DFT results

Calculations on RbCe2(PO4)3 [#167] with r2SCAN meta-GGA yield a calculated VBM–CBM gap of 1.80 eV.
With HSE06 hybrid DFT, we obtain for EuCu3Se3 [#148] a calculated VBM–CBM gap of 0.00 eV.
Calculations on Tm2HgSe4 [#227] with HSE06 hybrid DFT (remark: 4f levels left out) yield a calculated VBM–CBM gap of 0.61 eV.
Calculations on CsNaCdS2 [#119] with HSE06 hybrid DFT yield a calculated VBM–CBM gap of 2.76 eV.